{"formula": "BiSb3Se2Te4", "case": "atomically thin sheet", "xc": "PBE", "electron affinity [eV]": 4.5}
{"formula": "InGaAsBi(11-20) surface", "sg": "R3m", "case": "t_film = 8.8 Å", "xc": "PBEsol", "electron affinity [eV]": 3.9}
{"formula": "Ga2SiTe(11-20) surface", "sg": "P3m1", "case": "t_film = 8.3 Å", "xc": "HSE06+D3(BJ)", "electron affinity [eV]": 3.8}
{"formula": "HfSiO4", "sg": "Pmn21", "case": "(100) surface, 4.5 Å film", "xc": "HSE06@PBE", "electron affinity [eV]": 3.0}
{"formula": "Na4H3F(110) surface", "sg": "P4/mmm", "case": "t_film = 4.8 Å", "xc": "PBE", "electron affinity [eV]": 1.0}
{"formula": "tin monoxide", "case": "atomically thin sheet", "xc": "PBE+D3(BJ)", "electron affinity [eV]": 2.4}
{"formula": "ordered BiSbSe0.5Te2.5", "sg": "C2/m", "case": "atomically thin sheet, 1L nanosheet", "xc": "PBE+D3(BJ)", "electron affinity [eV]": 4.3}
{"formula": "ordered MoS1.5Se0.5", "sg": "P21/m", "case": "atomically thin sheet, 1L nanosheet", "xc": "r2SCAN+D3(BJ)", "remark": "doubtful", "electron affinity [eV]": 4.4}
{"formula": "ZnSrNF(100) surface", "sg": "P4/nmm", "case": "t_film = 5.5 Å", "xc": "HSE06@PBE", "electron affinity [eV]": 2.6}
{"formula": "Ge2N2O", "case": "(110) film, about 9 Å thick, with Sb for the outermost N", "xc": "PBE+D3(BJ)", "electron affinity [eV]": 4.4}
{"formula": "ordered InP0.5Sb0.5", "case": "(11-20) slab, roughly 9 Å in thickness, a {110} face of the cubic parent, outermost antimony substituted with bismuth", "xc": "HSE06", "electron affinity [eV]": 3.5}
{"formula": "In2GaAlSe6", "sg": "Cm", "case": "sheet, 1 layer", "xc": "PBE+D3(BJ)", "electron affinity [eV]": 4.2}